Simulation summary

Within B2GP-PLYP-D3(BJ)//ωB97X-D3(BJ), the electron-induced heterolytic cleavage CF3CH2OH → CF2CH2OH⁺ + F⁻ in the gas phase (parent molecule: 2,2,2-trifluoroethanol) (remark: not checked against measurements) is found to have an Eth (thermochemical, 0 K) of 9.85 eV.
the gas-phase dissociative electron attachment e⁻ + SbMe2(SMe) → SbMe(SMe)⁻ + CH3 was studied in CCSD(T)//ωB97X-D3(BJ) (remark: not checked against measurements), where its Eth (thermochemical, 0 K) equals 1.05 eV.
the gas-phase dipolar dissociation e⁻ + BCl(PH3) → BCl⁻ + PH3⁺ + e⁻ was studied in PBE0-D3(BJ)//ωB97X-D3(BJ) (remark: not checked against measurements; a ground state's spin is unsure; the neutral has a lower form), where its Eth (thermochemical, 0 K) equals 9.70 eV.
Within CCSD(T)//ωB97X-D3(BJ), the gas-phase ion-pair formation e⁻ + GeCl2(OMe) → GeCl(OMe)⁺ + Cl⁻ + e⁻ (remark: not checked against measurements) is found to have an Eth (thermochemical, 0 K) of 7.98 eV.